manganese phosphorus trisulfide (space group C2/m), 2D sheet, 2-layer-thick film by LDA (remark: not the ground state) => net magnetic moment μ 0.95 Bohr magnetons per atom
TaMoN2 (10-10) (space group P-3m1), film thickness 5.0 Å by PBEsol => specific surface energy 2.19 J/m²
PdNiInSb (space group Pmn21) by r2SCAN => E_f -0.32 eV atom⁻¹
HfVSi (100) (space group P4/nmm), film thickness 9.1 Å by PET-OMAD-S (machine-learned potential) => specific surface energy 2.62 J/m²
Al2Cu (space group P-3m1), (10-10) surface, 12.5 Å film by PBEsol => vacuum work function 4.15 eV
ordered Zr0.5Ti0.5Si (100) (space group Pmn21), film thickness 5.6 Å by LDA => vacuum work function 4.11 eV
ordered Hf0.5Zr0.5 (10-10) (space group R-3m), film thickness 3.6 Å by PBEsol => mean NN distance 2.908 Å, extent of the slab's atomic coordinates along the surface normal 2.904 Å, closest atom–atom distance 2.872 Å
OsSe2, (001) film, about 9 Å thick, with S for the outermost Se by PBEsol => mean NN distance 2.364 Å, separation of the outermost nuclei along the surface normal 7.046 Å, distance from a substituent to the closest unsubstituted atom of the slab 2.292 Å
InGa3Se4, sheet by PBEsol => mean NN distance 2.473 Å, separation of the outermost nuclei along the surface normal 5.061 Å, unit cell dimension a 3.802 Å, unit-cell parameter b 6.593 Å, average bond length from In to its 4 closest atoms 2.604 Å, average bond length from Ga to its 4 closest atoms 2.478 Å
alpha-chromia, neutral Li interstitial, periodic cell with 40 atoms by PBE+U (remark: doubtful) => net spin magnetization integrated over the cell 0.010 μB, maximum local spin moment 2.975 μB
TaNb3N4 (space group P-6m2), W substituting for Ta, 1 in 4 by PBE => near-Fermi-level density of states (DOS, window half-width ≈ 0.4 eV) 0.093 states/eV per atom
tetragonal bismuth oxychloride (space group P4/nmm), 2D sheet, 1-layer slab by HSE06@PBE => valence band maximum below the vacuum level 8.17 eV
phenacite-type germanium nitride (0001), film thickness 4.7 Å by PBE0@PBE => computed lowest direct bandgap 1.995 eV
KLaC2O6 (010) (space group Cm), film thickness 5.2 Å by PBEsol => specific surface energy 0.33 J/m²
ordered In0.5Ga1.5O3 (space group Cm), Pb substitutional on Ga (site 2 of 3), x_Pb = 16.7% by HSE06 (remark: doubtful: the moment doesn't fit the electron count, so bands are partly filled on this k-mesh) => computed maximum gap around the Fermi energy 1.438 eV, computed gap between the highest occupied and lowest unoccupied levels 0.000 eV, net spin magnetization integrated over the cell 0.738 μB, maximum local spin moment 0.182 μB [experiment: In0.5Ga1.5O3 (alloy): band gap 4.55 eV (film)]
Zr6P2O (space group C2/m), neutral missing P atom, periodic cell with 27 atoms by PBEsol => average outward movement of the atoms coordinating the defect site -0.012 Å, greatest distance moved by any host atom 0.152 Å
Pb5Se3Te2 (space group C2/m), (100) surface, 12.7 Å film by vdW-DF => computed lowest direct bandgap 1.111 eV
InLiO (space group P4/mmm), Hg substituting for In, 1 in 8 by PBEsol => unit cell dimension a 2.963 Å, length of lattice vector c 4.534 Å, average distance from the dopant site to its 2 nearest neighbors 2.535 Å, relative change in mean atomic volume 0.300 %
SrMn2As2 (space group P-3m1), neutral missing As atom, (0001) biaxial strain ε = -1.6% (indexed on the ordered crystal's axes), 30 atoms per cell, elemental reference states by PBE => E_f 3.44 eV
Ti4C3N (space group R-3m), Cl substitutional on N, 1 in every 4 substituted by PBEsol => near-Fermi-level density of states (DOS, window half-width ≈ 0.4 eV) 0.274 states/eV per atom
TaW6 (010) (space group Fmmm), film thickness 6.7 Å by PBEsol => near-Fermi-level density of states (DOS, window half-width ≈ 0.2 eV) 0.857 states/eV per atom
Sn3S2Te2Se2, 2D sheet by PET-OMat-S (machine-learned potential) (remark: doubtful: the cell and its end members may not have kept one structure) => mixing enthalpy ΔH_mix with respect to Sn3S2Se4 and Sn3S2Te4 in the same 2D structure -6.478 meV/atom
Hf4Ni4AlSn (space group P4/m) by MACE-MPA-0 (machine-learned potential) (remark: doubtful: the cell and its end members may not have kept one structure) => formation energy referenced to the P4/mbm phases of Hf2Ni2Sn and Hf2Ni2Al -5.180 meV/atom
VNbN2 (110) (space group Cmc21), film thickness 7.9 Å by PBE (remark: doubtful: it includes the strain energy of another functional's geometry) => specific surface energy 2.77 J/m²
In3NAs2 (space group P3m1), S substituting for As (site 2 of 2), 25% S by PBEsol => unit cell dimension a 4.026 Å, length of lattice vector c 10.07 Å, average distance from the dopant site to its 4 nearest neighbors 2.620 Å, relative change in mean atomic volume -0.256 %
alpha-PbO2-type SnO2 (space group Pbcn), (001) surface, 7.9 Å film by r2SCAN => valence band maximum below the vacuum level 7.49 eV [experiment: SnO2 (P42/mnm): ionisation energy 8.6 eV]
K3NaTa2Nb2O12 (space group P-4m2) by PBEsol => computed electronic band gap 1.77 eV
ZnSc2S4 (space group Fd-3m) by r2SCAN => volume per atom 20.7 A^3/atom
Li4CaCdGe2 (space group R-3m), In substituting for Ca, 1 in 4 by PBE => substitutional energy 0.54 eV
sodium hydroxide, P substitutional on O in a sheet, x_P = 25% by HSE06 => computed maximum gap around the Fermi energy 1.593 eV, computed gap between the highest occupied and lowest unoccupied levels 0.000 eV, net spin magnetization integrated over the cell 1 μB, maximum local spin moment 0.413 μB
NbSeTe (space group P63mc), 2D sheet, 1-layer slab by rev-vdW-DF2 => mean NN distance 2.672 Å, separation of the outermost nuclei along the surface normal 3.511 Å, unit cell dimension a 3.564 Å
ordered Cd0.25Mg0.25Zn0.5O (space group Amm2) by PBEsol => K0 114 GPa